Computed values

NbPSe in Immm, (100) surface, 6.9 Å film by PBEsol → E_surf 1.44 J/m2
hafnium titanium nitride HfTiN in Pmn2_1, (100) surface plane, 6.2 Å film by AM05 (remark: doubtful: it includes the strain energy of another functional's geometry) → E_surf 2.77 J/m2
zirconium nickel arsenide ZrNi4As2 in P4_2/mnm, (001) surface plane, 9.3 Å film by WC (remark: doubtful: it includes the strain energy of another functional's geometry) → E_surf 1.98 J/m2
CdSnAs2 in R-3m, (11-20) surface, 8.0 Å film by PBEsol → E_surf 0.59 J/m2